Computed values

r2SCAN run on CuTiO₃ in P1̄, triclinic, neutral Ti antisite on the Cu site, 30-atom simulation cell, with respect to the elemental phases finished: defect formation energy = -6.1 eV
r2SCAN run on La2AgAuSi2 in C2/m finished: Au–neighbour distance averaged over the 3 closest atoms = 2.541 angstrom, Ag–neighbour distance averaged over the 3 closest atoms = 2.566 angstrom
r2SCAN run on Ti₂AlC in R3̄m, rhombohedral, neutral Ti antisite on the Al site, periodic cell with 28 atoms finished: average DOS within approximately ±0.4 eV of the Fermi level = 0.564 states/eV per atom
r2SCAN run on Ga₂NAs in R3m, rhombohedral (remark: doubtful) finished: average DOS within approximately ±0.4 eV of the Fermi level = 0.095 states/eV per atom
r²SCAN+SOC run on Ir₇Rh in Fm3̄m, cubic, Au substitutional on Ir (next to 10 Ir and 2 Rh), site fraction 1/28 (remark: doubtful) finished: ΔE_sub = 1.0 eV
PBEsol run on Sn₃Ge₄ in P1̄, triclinic, Si substitutional on Sn (site 3 of 3), site fraction 1/12 finished: ΔE_sub = 0.2 eV
PET-MAD-S 1.6 (machine-learned potential) run on Pb₃GeTe₁₂ in I4/mmm, tetragonal finished: formation energy from the elements = -0.1 eV per atom
rVV10 run on Ta2WVS8 in Pmm2, P substituting for S (next to 1 Ta and 2 V), 1 in 16 finished: average DOS within approximately ±0.4 eV of the Fermi level = 0.493 states/eV per atom, degree of spin polarisation around E_F = 2.74 %, net μ_spin per cell = 2.897 μB, largest single-site spin moment (m_max) = 0.927 μB